First-principles data

indium zinc oxide (amorphous, 5 In per 1 Zn), In atom (neighbours O at 2.12, 2.15, 2.16, 2.20, 2.25 and 2.49 Å; nearest metal Zn at 3.04 Å; 5.0 Å from the defect) at an O vacancy (charge +1; the missing O was bonded to 3 In; nearest metals In at 2.1 Å, In at 2.5 Å, In at 2.6 Å, In at 3.1 Å and In at 3.3 Å); HSE06 on r2SCAN geometries (remark: a learned potential made the glass; it may ionize in a larger cell; this form is never the stable one in HSE06); s contribution to the local spin moment in the PAW sphere: 0.004 electrons; p-projected spin density integrated over the atomic PAW sphere: 0.000 electrons; net spin of d character in the atom's projector augmented-wave sphere: 0.000 electrons
indium gallium oxide (amorphous, 1 In per 2 Ga), O atom (neighbours Ga at 1.80 Å (which has 4 O), Ga at 1.82 Å (3 O); 2.83 Å from the defect) at an O vacancy (charge +1; the missing O was bonded to 2 In and 2 Ga; nearest metals Ga at 1.7 Å, In at 2.0 Å, In at 2.4 Å, Ga at 2.5 Å and Ga at 3.4 Å); HSE06 on r2SCAN geometries (remark: a learned potential made the glass; this form is never the stable one in HSE06); s contribution to the local spin moment in the PAW sphere: 0.003 electrons; p-projected spin density integrated over the atomic PAW sphere: 0.070 electrons
amorphous In2O3, O atom (neighbours In at 2.04 Å (which has 3 O), In at 2.10 Å (5 O), In at 2.27 Å (5 O); 3.08 Å from the defect) at an O vacancy (charge +1; the missing O was bonded to 4 In; nearest metals In at 1.9 Å, In at 2.2 Å, In at 2.2 Å, In at 2.7 Å and In at 4.0 Å); r2SCAN (remark: a learned potential made the glass; it may ionize in a larger cell; this form is never the stable one in HSE06); s contribution to the local spin moment in the PAW sphere: 0.004 electrons; p-projected spin density integrated over the atomic PAW sphere: 0.050 electrons
amorphous InGaZnO4, Ga atom (neighbours O at 1.89, 1.93, 1.99, 2.03, 2.05 and 2.11 Å; nearest metal Ga at 2.86 Å; 4.51 Å from the defect) at an O vacancy (charge +1; the missing O was bonded to 2 Ga and 1 Zn; nearest metals Ga at 1.7 Å, Ga at 1.8 Å, Zn at 2.0 Å, In at 3.7 Å and Zn at 3.8 Å); HSE06 on r2SCAN geometries (remark: a learned potential made the glass; this form is never the stable one in HSE06); s contribution to the local spin moment in the PAW sphere: 0.002 electrons; p-projected spin density integrated over the atomic PAW sphere: 0.001 electrons; net spin of d character in the atom's projector augmented-wave sphere: 0.001 electrons